Simulation summary

formula & theory & remark & valence band offset (film relative to the substrate) [eV] & conduction band offset (film relative to the substrate) [eV] \\
\hline
P63/m LaBr3(10-10) on P63/mmc InSe(0001) & r2SCAN+rVV10 with HSE06 band edges & - & -1.93 & 1.35 \\
AgAlTe$_2$(110) [I$\bar{4}$2d] grown on AgInSe$_2$(110) [I$\bar{4}$2d] & r2SCAN+rVV10 with dielectric-dependent hybrid r2SCAN band edges & not checked against measurements & 0.33 & 1.57 \\
Fd-3m Si(110) on Ia-3 Sc2O3(110) & r2SCAN+rVV10 with HSE06 band edges & - & 3.55 & -1.02 \\
BaTiO$_3$(010) [Amm2] grown on CaP(10$\bar{1}$0) [P$\bar{6}$2m] & r2SCAN+rVV10 with HSE06 band edges & - & -2.68 & -0.19 \\
I-42d ZnSnAs2(110) on I-42d CdGeAs2(110) & r2SCAN+rVV10 with HSE06 band edges & not checked against measurements & 0.02 & 0.21 \\
MoS$_2$(0001) [P6$_3$/mmc] grown on Ge$_3$N$_4$(10$\bar{1}$0) [P31c] & r2SCAN+rVV10 with HSE06 band edges & - & 0.01 & -2.37 \\
I-42d AgGaSe2(101) on P3121 BaZnO2(01-12) & r2SCAN+rVV10 with HSE06 band edges & - & 1.61 & -0.98 \\
PrNbO$_4$(22$\bar{1}$) [C2/c] grown on MgGeO$_3$(11$\bar{1}$) [C2/c] & r2SCAN+rVV10 with HSE06 band edges & 4f levels left out & 1.21 & 1.86 \\
Pca21 PtGeSe(010) on Pm-3m SrZrO3(100) & r2SCAN+rVV10 with HSE06 band edges & - & 0.11 & -3.84 \\
MgNb$_2$O$_6$(100) [Pbcn] grown on HfO$_2$(210) [Pca2$_1$] & r2SCAN+rVV10 with HSE06 band edges & - & -0.49 & -1.35 \\
LuNiSb(110) [F$\bar{4}$3m] grown on HfPdSn(110) [F$\bar{4}$3m] & r2SCAN+rVV10 with HSE06 band edges & - & 0.17 & -0.07 \\
Cs$_2$ZrCl$_6$(110) [Fm$\bar{3}$m] grown on ZrS$_3$(001) [P2$_1$/m] & r2SCAN+rVV10 with HSE06 band edges & - & -1.51 & 1.44 \\
ThSe$_2$(101) [Pnma] grown on InAs(110) [F$\bar{4}$3m] & r2SCAN+rVV10 with HSE06 band edges & - & -0.97 & -0.21 \\
MgGeP$_2$(001) [I$\bar{4}$2d] grown on CdGeAs$_2$(100) [I$\bar{4}$2d] & r2SCAN+rVV10 with dielectric-dependent hybrid r2SCAN band edges & not checked against measurements & -0.77 & 1.04 \\
CdZnTe$_2$(100) [P$\bar{4}$m2] [zincblende (110)] grown on AlInP$_2$(112) [P$\bar{4}$m2] [zincblende (110)] & r2SCAN+rVV10 with HSE06 band edges & - & 0.40 & -0.26 \\
CsAu(110) [Pm$\bar{3}$m] grown on AgAlS$_2$(101) [I$\bar{4}$2d] & r2SCAN+rVV10 with HSE06 band edges & - & 0.33 & -1.79 \\